crystal	space group	method	result
Ni2TiAl	Fm-3m	DFT (r2SCAN)	average linear CTE at 100 K 6.4 ppm/°C; average linear CTE at 200 K 9.8 ppm/°C; average linear CTE at room temperature 10.8 ppm/°C; average linear CTE at 400 K 11.3 ppm/°C; average linear CTE at 500 K 11.5 ppm/°C; average linear CTE at 700 K 11.7 ppm/°C
tantalum iridium indium antimonide Ta2Ir2InSb	I-42d	DFT (r2SCAN)	average phonon frequency of the Ta atoms 143 1/cm; average phonon frequency of the Ir atoms 146 1/cm; average phonon frequency of the In atoms 158 1/cm; average phonon frequency of the Sb atoms 171 1/cm